Simulation summary

Within DFT (r2SCAN), In3Se4 (Fd-3m) is found to have a relative spread of the superconducting gap over the Fermi surface (r2SCAN, with any SOC correction) of 20 %, a clean-limit λL (r2SCAN, SOC-corrected where applicable) of 80 nm, a clean-limit coherence length (r2SCAN, with any SOC correction) of 84 nm, a λ × mean-squared phonon energy from r2SCAN (SOC correction included, if any) of 134 meV², an ω_log (r2SCAN, with any SOC correction) of 8.3 meV and a depairing current density Jd of the defect-free crystal of 18.8 MA/cm².
Within DFT (r2SCAN), RhSi2 (Fm-3m, No. 225) is found to have a relative spread of the superconducting gap over the Fermi surface (r2SCAN, with any SOC correction) of 26 %, a clean-limit λL (r2SCAN, SOC-corrected where applicable) of 40 nm, a clean-limit coherence length (r2SCAN, with any SOC correction) of 88 nm, a λ × mean-squared phonon energy from r2SCAN (SOC correction included, if any) of 397 meV², an ω_log (r2SCAN, with any SOC correction) of 12.6 meV and a depairing current density Jd of the defect-free crystal of 70.6 MA/cm².
Within DFT (r2SCAN), Al3Ge (Pm-3m, No. 221) is found to have a relative spread of the superconducting gap over the Fermi surface (r2SCAN, with any SOC correction) of 32 %, a clean-limit λL (r2SCAN, SOC-corrected where applicable) of 22 nm, a clean-limit coherence length (r2SCAN, with any SOC correction) of 129 nm, a λ × mean-squared phonon energy from r2SCAN (SOC correction included, if any) of 340 meV² and an ω_log (r2SCAN, with any SOC correction) of 12.5 meV.
Within DFT (r2SCAN), Li8Cd3 (R-3m, No. 166) is found to have a relative spread of the superconducting gap over the Fermi surface (r2SCAN, with any SOC correction) of 30 %, a clean-limit λL (r2SCAN, SOC-corrected where applicable) of 42 nm, a clean-limit coherence length (r2SCAN, with any SOC correction) of 400 nm, a λ × mean-squared phonon energy from r2SCAN (SOC correction included, if any) of 241 meV² and an ω_log (r2SCAN, with any SOC correction) of 9.6 meV.
Y5SeS4 (I4/m, No. 87) was studied in DFT (r2SCAN), where its relative spread of the superconducting gap over the Fermi surface (r2SCAN, with any SOC correction) equals 69 %, its clean-limit λL (r2SCAN, SOC-corrected where applicable) equals 45 nm, its clean-limit coherence length (r2SCAN, with any SOC correction) equals 139 nm, its λ × mean-squared phonon energy from r2SCAN (SOC correction included, if any) equals 200 meV² and its ω_log (r2SCAN, with any SOC correction) equals 13.1 meV.
Within DFT (r2SCAN), ScTiN2 (R-3m) is found to have a relative spread of the superconducting gap over the Fermi surface (r2SCAN, with any SOC correction) of 50 %, a clean-limit λL (r2SCAN, SOC-corrected where applicable) of 41 nm, a clean-limit coherence length (r2SCAN, with any SOC correction) of 339 nm, a λ × mean-squared phonon energy from r2SCAN (SOC correction included, if any) of 1088 meV² and a logarithmic average phonon frequency ω_log of 42.0 meV.